First-principles data

formula & case & theory & interlayer gap d between layers 1 and 2 from the bottom, measured between facing atomic planes [angstrom] & interlayer gap d between layers 2 and 3 from the bottom, measured between facing atomic planes [angstrom] & interlayer gap d between layers 3 and 4 from the bottom, measured between facing atomic planes [angstrom] \\
\hline
4-layer WS2 with AbA BaB AbA BaB stacking & sites lettered from the bottom, anions in capitals & r2SCAN+rVV10 & 3.133 & 3.126 & 3.133 \\